First-principles data

β-Si3N4, iron incorporated on the silicon sublattice, charge -2, spin 2, about Cs symmetry; r²SCAN on HSE06 geometries; integrated spin density summed over all Fe sites: 3.49 electrons; integrated spin density summed over all N sites: 0.42 electrons; integrated spin density summed over all Si sites: 0.10 electrons